Calculated properties

We ran G0W0@r2SCAN on PbZn4Cl12 (P312, no. 149) and found that its calculated G0W0 band gap is 3.54 eV.
When 20 nm As-doped Si layer (1×10²¹ cm⁻³) on a substrate doped with B (1×10¹⁸ cm⁻³) after annealing at 1250 °C for 0.1 s is calculated with PBEsol, the drive-in is 10.1 nm, the sheet resistance Rs is 237 Ω/sq, the slope of the dopant profile at the junction is 1.05 nm/decade and the electrically active surface concentration is 22.7 10¹⁹ cm⁻³.